At the rev-vdW-DF2 level, the band of the O-H stretch of hydrogen-bonded OH bonded to Si (one mode per cell) at the reacting site before the step Hf-O-H* + Ti(OMe)4 → Hf-O-Ti(OMe)3* + MeOH (earlier: HfCl4 binds at O-H and loses Cl as HCl, then H2O replaces the grafted group's Cl with OH, releasing HCl (three times)) on hydroxylated α-cristobalite SiO2(101) (single silanols, 4.9 OH/nm²) (lateral cell size 1.6 nm²) (remark: not checked against measurements) shows an integrated IR absorption intensity per cell, polarised along the surface normal of 240 km/mol.
According to r2SCAN+rVV10, the band of the antisymmetric deformation of SiH3 bonded to Si (mixed with the antisymmetric deformation of SiH3 bonded to Ge; 2 modes per cell) at the reacting site after the step Si2H6(g) → SiH3* + SiH3* (at neighbouring atoms of two dimers in one row (bare Si and bare Ge)) on Si (001) (2×1 phase, H-capped elsewhere) (lateral cell size 2.4 nm²) (remark: not checked against measurements; the product may have lower forms) has an integrated IR absorption intensity per cell, polarised along the surface normal of 4.1 km/mol.
At the rev-vdW-DF2 level, the band of the bend of CH bonded to two C and Ir (the 2nd highest in wavenumber of 5 such; one mode per cell) at the reacting site after the step RuCp2 → Ru(C5H5)* + C5H5* on bare Ir(111) (1.0 nm² cell) (remark: not checked against measurements; the product may have lower forms) shows an integrated IR absorption intensity per cell, polarised along the surface normal of 0.0 km/mol.
At the GGA-PBEsol level, the band of the Ga-O stretch of OH bonded to Ga (one mode per cell) at the reacting site before the step O-H* + O-SiH3* → (O)2SiH2* + H2 (earlier: SiH3(NiPr2) binds at O-H and loses NiPr2 as HNiPr2) on amorphous InGaZnO4 slab bearing 6.9 OH per square nanometer of surface (lateral cell size 1.2 nm²) (remark: not checked against measurements; one small patch, and a learned potential made the glass; rough, from few k-points) shows an in-plane IR intensity per cell (x + y) of 150 km/mol.
According to rev-vdW-DF2, the band of the wag of CH2 bonded to C and N (mixed with the umbrella of CH3 bonded to C; 4 modes per cell) at the reacting site after the step Hf(NEtMe)4 → Hf(NEtMe)3* + NEtMe* on clean p(2×2)-reconstructed Ge(100) surface with asymmetric dimers (lateral cell size 1.3 nm²) (remark: not checked against measurements; the product may have lower forms) has an integrated IR absorption intensity per cell, polarised along the surface normal of 4.4 km/mol.
According to rev-vdW-DF2, the band of the rock of CH3 bonded to Si (mixed with the antisymmetric Si-C stretch of CH3 bonded to Si; the lower in wavenumber of 2 such; 3 modes per cell) at the reacting site after the step SiMe3(NMe2) → SiMe3* + NMe2* on adsorbate-free Rh(111) (lateral cell size 1.0 nm²) (remark: not checked against measurements; the product may have lower forms) has an integrated IR absorption intensity per cell, polarised along the surface normal of 0.7 km/mol.
According to GGA-PBEsol, the band of the skeletal bend at C bonded to three C and Hf (mixed with the skeletal bend at CH bonded to two C and Hf; the lower in wavenumber of 2 such; 4 modes per cell) at the reacting site after the step N-H* + Hf(MeCp)2Me(OMe) → N-Hf(MeCp)2(OMe)* + CH4 on β-Si3N4(0001) surface terminated with 6.0 NH2 and 6.0 NH per nm² (lateral cell size 1.5 nm²) (remark: not checked against measurements; the product may have lower forms; less sure, as it couples to atoms that were held) has an integrated IR absorption intensity per cell, polarised along the surface normal of 2.1 km/mol.
According to r2SCAN+rVV10, the band of the Si-O stretch of O bonded to Hf and Si (one mode per cell) at the reacting site after the step O-H* + SiMe3Cl → O-SiMe3* + HCl on hydroxyl-terminated monoclinic HfO2(-111) with 2.3 terminal and 2.3 bridged OH per nm² (lateral cell size 1.3 nm²) (remark: not checked against measurements; the product may have lower forms) has an integrated IR absorption intensity per cell, polarised along the surface normal of 170 km/mol.
According to rev-vdW-DF2, the band of the symmetric Mo-C stretch of C bonded to Co, three Mo and O (mixed with the skeletal bend at C bonded to Co, three Mo and O; one mode per cell) at the reacting site after the step CoCp(CO)2 → Co(C5H5)(CO)* + CO* on adsorbate-free Mo(110) (lateral cell size 1.1 nm²) (remark: not checked against measurements; the product may have lower forms) has an integrated IR absorption intensity per cell, polarised along the surface normal of 13 km/mol.
According to r2SCAN+rVV10, the band of the rock of CH3 bonded to N (mixed with the N-C stretch of CH2 bonded to N and Ru; the higher in wavenumber of 2 such; one mode per cell) at the reacting site after the step NMe2* → MeN=CH2* + H* (earlier: NMe2 is adsorbed alone) on adsorbate-free Ru(0001) (lateral cell size 1.0 nm²) (remark: not checked against measurements; the product may have lower forms) has an integrated IR absorption intensity per cell, polarised along the surface normal of 0.0 km/mol.